Within r²SCAN, TiFe5Al4 [P4/mmm] (remark: metallic, and in good metals electrons carry most of the heat) is found to have a bulk over shear modulus of 1.42, a longitudinal sound speed of 6.79 km/s, a transverse sound speed of 4.09 km/s, a mean sound speed of 4.52 km/s, a Debye temperature of 582 K and a minimum lattice thermal conductivity of 1.6 W/(m K).